Σ = 13 (320) CSL boundary in molybdenum (second configuration) containing one carbon impurity in each of interstices 1 and 2
functional: r²SCAN (our DFT code, on a learned potential's structure, mesh ang: 32)
E_seg per defect: -2.33 eV

Ru (10-11) GB with O at both interstitial site 2 and the small-volume substitutional site
functional: r²SCAN (VASP, on a learned potential's structure, cutoff ev: 450, mesh ang: 32, semicore: True)
E_seg per defect: -1.81 eV
E_GB: -3.81 J/m²

a Σ11(113) grain boundary in Cu with S in hole 1 and O for its tight atom
functional: DFT-r2SCAN
E_seg per defect: -0.46 eV
excess volume: 3.29 Å

a Σ13(510) grain boundary in Cu with C in hole 2
functional: DFT-r2SCAN
E_seg per defect: -0.77 eV
excess volume: 0.404 Å
specific GB resistivity γ: 0.403 fΩ m²

Σ19(331) Cu GB (variant 2) with O_i at site 1
functional: PET-MAD (a learned potential)
E_seg per defect: -0.88 eV
E_GB: 0.59 J/m²
excess volume: 0.409 Å

Ru grain boundary on (11-22) with interstitial hole 2 occupied by S
functional: DFT-r2SCAN
E_seg per defect: 0.0600 eV
E_GB: 0.83 J/m²
excess volume: 0.867 Å
specific GB resistivity γ: 0.756 fΩ m²

Σ11(113) grain boundary in iridium with silicon replacing the host atom at the small-volume site
functional: r²SCAN (our DFT code, on a learned potential's structure, mesh ang: 24)
E_seg per defect: -0.36 eV

Σ11(113) grain boundary in Cu with substitutional S at the loose site
functional: DFT-r2SCAN
E_seg per defect: -0.22 eV
E_GB: 0.0200 J/m²
excess volume: 1.66 Å

S-doped Mo Σ3(112) GB (open and compact sites both substituted)
functional: LDA (VASP, on a learned potential's structure, mesh ang: 32)
E_seg per defect: -1.11 eV
E_GB: -2.32 J/m²

Σ3(112) grain boundary in molybdenum with oxygen segregated to interstitial site 1, in a 2-fold cell
functional: DFT-r2SCAN
E_seg per defect: -1.58 eV
E_GB: -0.36 J/m²
excess volume: 0.313 Å
specific GB resistivity γ: 0.958 fΩ m²

a Σ5(210) grain boundary in Rh with B in hole 1 and P for its roomy atom
functional: r²SCAN (VASP, on a learned potential's structure, cutoff ev: 450, mesh ang: 32, semicore: True)
E_seg per defect: -1.26 eV

Σ13(320) GB of Mo (one V_Mo each at the loosely and tightly packed sites)
functional: r²SCAN (our DFT code, on a learned potential's structure, grain ang: 14, mesh ang: 32)
E_seg per defect: -1.85 eV
E_GB: 3.048 J/m²